MACE-MPA-0 (machine-learned potential) run on TlGaTeSe (Amm2) finished: highest zone-center phonon frequency of the computed cell = 230.4 cm⁻¹, energy relative to the ordered Ima2 structure = -0.319 meV/atom
MACE-MPA-0 (machine-learned potential) run on PbRuS4 (Cmmm, #65) finished: highest zone-center phonon frequency of the computed cell = 340.1 cm⁻¹
DFT (LDA) run on Sb, sheet finished: highest zone-center phonon frequency of the computed cell = 170.9 cm⁻¹
PET-OMat-S (machine-learned potential) run on Ni (I4/mmm) finished: highest zone-center phonon frequency of the computed cell = 292.2 cm⁻¹
SevenNet-l3i5 (machine-learned potential) run on Sr2HfZrO6 (Pmna, #53) finished: highest zone-center phonon frequency of the computed cell = 788.2 cm⁻¹, energy relative to the ordered C2/m structure = 1.595 meV/atom
DFT (LDA) run on SnO (Fm-3m, #225) finished: highest zone-center phonon frequency of the computed cell = 324.6 cm⁻¹
PET-OMat-S (machine-learned potential) run on PtAl4 (Ccce, #68) finished: highest zone-center phonon frequency of the computed cell = 338.7 cm⁻¹
MACE-MPA-0 (machine-learned potential) run on InAgO (Cmme, #67) finished: highest zone-center phonon frequency of the computed cell = 447.0 cm⁻¹
MACE-MPA-0 (machine-learned potential) run on WSiO4 (Pnna, #52) finished: highest zone-center phonon frequency of the computed cell = 737.1 cm⁻¹
DFT-PBE run on simple cubic Sn finished: highest zone-center phonon frequency of the computed cell = 110.0 cm⁻¹
MACE-MPA-0 (machine-learned potential) run on TiSiO4 (Cc) finished: highest zone-center phonon frequency of the computed cell = 1042 cm⁻¹
DFT-PBEsol run on KNbO3 (Pm-3m, #221) finished: highest zone-center phonon frequency of the computed cell = 879.3 cm⁻¹
MACE-MPA-0 (machine-learned potential) run on MnPt6Si (P4/mmm, #123) (remark: not the ground state) finished: highest zone-center phonon frequency of the computed cell = 221.0 cm⁻¹
PET-MAD-S 1.6 (machine-learned potential) run on AuScTe2 (P4/mmm, #123) finished: highest zone-center phonon frequency of the computed cell = 124.9 cm⁻¹
DFT-PBEsol run on SnSi2Ge3 (Cm), Cm order finished: highest zone-center phonon frequency of the computed cell = 394.2 cm⁻¹, energy relative to the ordered Cc structure = 18.47 meV/atom
PET-OMat-S (machine-learned potential) run on PtPb4 (Ccce) finished: highest zone-center phonon frequency of the computed cell = 105.0 cm⁻¹
MACE-MPA-0 (machine-learned potential) run on HfMoGe2 (Immm, #71) finished: highest zone-center phonon frequency of the computed cell = 228.7 cm⁻¹
PET-OMAD-S (machine-learned potential) run on Tl2Ga2SeTe3 (Pma2, #28) finished: highest zone-center phonon frequency of the computed cell = 239.2 cm⁻¹, energy relative to the ordered Fmm2 structure = 0.840 meV/atom
PBE+D3(BJ) run on GaBi (P4/nmm, #129) finished: highest zone-center phonon frequency of the computed cell = 153.2 cm⁻¹
SevenNet-l3i5 (machine-learned potential) run on TeMoO6 (I4/m, #87) finished: highest zone-center phonon frequency of the computed cell = 899.3 cm⁻¹
DFT-PBEsol run on GeScBiTe4 (Cccm, #66) finished: highest zone-center phonon frequency of the computed cell = 224.8 cm⁻¹, energy relative to the ordered I-4m2 structure = -17.39 meV/atom
SevenNet-l3i5 (machine-learned potential) run on MnFe2Al (I4/mmm, #139), +0.75% equibiaxial strain in (100) finished: highest zone-center phonon frequency of the computed cell = 401.9 cm⁻¹, E_strain = 1.298 meV/atom, avg. in-plane stress (+ = tension) = 2.383 GPa
PET-MAD-S 1.6 (machine-learned potential) run on InGaSeTe (P4_2/mcm, #132) finished: highest zone-center phonon frequency of the computed cell = 265.8 cm⁻¹, energy relative to the ordered Ima2 structure = 1.895 meV/atom
DFT-PBEsol run on HTaO3 (R-3c, #167) finished: highest zone-center phonon frequency of the computed cell = 1260 cm⁻¹